Simulation summary

crystal & symmetry & functional & remark & static dielectric constant \\
\hline
Sr2CuO2I & R-3m & DFT-PBEsol & - & 8.1 \\
rhombohedral IrF$_{3}$ & R$\bar{3}$c & DFT-PBEsol & doubtful & 7.6 \\
tetragonal Li$_{2}$RbTlTe$_{2}$ & P4mm & DFT-PBEsol & - & 20.1 \\
trigonal ZnCdMg$_{2}$O$_{4}$ & P3m1 & DFT-PBEsol & doubtful & 8.5 \\